Calculated properties

KGa2Ge2 (I4/mmm)
functional: r2SCAN+rVV10
net magnetic moment μ: 0.0 μB/atom

LaRuSi (I4$_{1}$md, No. 109)
functional: DFT (PBE)
net magnetic moment μ: 0.0 μB/atom

YPd$_{2}$Be$_{2}$ (P4/mmm, No. 123)
functional: r2SCAN meta-GGA
net magnetic moment μ: 0.0 μB/atom

Rh$_{3}$CuH$_{2}$ (R-3m, No. 166)
functional: r2SCAN meta-GGA
remark: the magnetic order is undecided
net magnetic moment μ: 0.0 μB/atom

IrSi$_{3}$P$_{3}$ (Cm, No. 8)
functional: r2SCAN+rVV10
net magnetic moment μ: 0.0 μB/atom

In3BS3 (P21/m)
functional: r2SCAN meta-GGA
net magnetic moment μ: 0.0 μB/atom

ZrZnGa2 (P42/mmc)
functional: r2SCAN meta-GGA
net magnetic moment μ: 0.0 μB/atom

Sc2PdPt (Fm-3m)
functional: r2SCAN meta-GGA
net magnetic moment μ: 0.0 μB/atom

Hf2N2Cl (P-3m1)
functional: r2SCAN+rVV10
net magnetic moment μ: 0.0 μB/atom

CsLuI$_{3}$ (P6$_{3}$/mmc, No. 194)
functional: r2SCAN+rVV10
net magnetic moment μ: 0.0 μB/atom

BaIn$_{6}$ (R-3m, No. 166)
functional: r2SCAN meta-GGA
net magnetic moment μ: 0.0 μB/atom

Pb$_{3}$Ti$_{2}$O$_{7}$ (Cmc2$_{1}$, No. 36)
functional: r2SCAN+rVV10
net magnetic moment μ: 0.0 μB/atom